1. Ba2YSb2 (Ibam, orthorhombic): r²SCAN+rVV10 elastic stiffness C44 11.7 GPa, elastic stiffness C55 16.9 GPa, elastic stiffness C66 7.8 GPa
2. NiIr4 (I4/m, tetragonal): r2SCAN magnetization M 0.24 μ_B/atom
3. Rb2GaAs2 (P21/c, monoclinic): r²SCAN+rVV10 shifted to the HSE06 gap calculated optical absorption onset relative to Eg 0.14 eV, photon energy at which the direct absorption coefficient reaches 10 μm⁻¹ 2.17 eV, coefficient of direct absorption for 589 nm light 5.5 per μm, ideal solar cell efficiency for a 0.5 μm thick absorber with direct absorption only 24.6 %
4. LaAu6 (C2/c, monoclinic): r2SCAN La 5d PDOS per atom integrated over occupied states 2.2, occupied La 5d band center relative to the Fermi level -3.42 eV, La 4f PDOS per atom integrated over occupied states 0.2, occupied La 4f band center relative to the Fermi level -2.79 eV, Au 5d PDOS per atom integrated over occupied states 9.7, occupied Au 5d band center relative to the Fermi level -4.48 eV
5. C10H18CuN6S2 (P-1): r²SCAN+rVV10 shifted to the HSE06 gap calculated optical absorption onset relative to Eg 0.09 eV, photon energy at which the direct absorption coefficient reaches 10 μm⁻¹ 2.70 eV, coefficient of direct absorption for 589 nm light 0.00 per μm, ideal solar cell efficiency for a 0.5 μm thick absorber with direct absorption only 14.4 %
6. W3Te2S4 (P3m1, trigonal): r²SCAN+rVV10 shifted to the HSE06 gap refractive index for 589 nm light polarised normal to the c axis 4.02, nc(589 nm) 3.36
7. CaMg14Zr (P4/mmm): r2SCAN modulus of elasticity in shear 20.0 GPa, Young's modulus (Y) 51.4 GPa, Poisson's ratio 0.28, mass density 2.10 g/cm3, K 39.4 GPa, elastic anisotropy index Aᵁ 6.1
8. EuCO2Cl (C2/m, monoclinic): r2SCAN closest C–O contact distance 1.27 angstrom, closest Eu–O contact distance 2.51 angstrom, closest Eu–Cl contact distance 3.02 angstrom
9. YZr2Al2 (P4/mbm): r2SCAN compression modulus 91 GPa
10. Na3Er2BiTe6 (C2/m, monoclinic): r²SCAN+rVV10 electron effective mass at 20° from the normal to the ab plane 0.64 m_e, electron effective mass along the b axis 0.92 m_e, conduction-band effective mass at 20° from the a axis 0.93 m_e
11. ScFe2SiC (Cmcm): r2SCAN elastic stiffness C11 206 GPa, elastic stiffness C12 131 GPa, elastic stiffness C13 103 GPa, elastic stiffness C22 256 GPa, elastic stiffness C23 75.2 GPa, elastic stiffness C33 309 GPa
12. NaBaNpCl6 (P-31c): r²SCAN+rVV10 Np-site μ_spin magnitude (incl. SOC) 3.56 μ_B
13. teschemacherite (NH4HCO3): r²SCAN+rVV10 heat of formation -0.96 eV per atom [lab value: formation enthalpy = -849.4 kJ/mol (298 K)]
14. Fe2CoAl (P4mm, tetragonal): r2SCAN average Bader volume of Fe 12.8 Å³, average Bader volume of Co 14.8 Å³, average Bader volume of Al 6.8 Å³
15. Ca2SnS (R-3m, rhombohedral): r²SCAN+rVV10 reflectivity (450 nm) 36 %, reflectivity (550 nm) 45 %, reflectivity (633 nm) 51 %, reflectivity (650 nm) 52 %
16. SrCu3As2 (C2/m, monoclinic): r2SCAN avg. Im ε_inter for λ from 800 to 2500 nm 14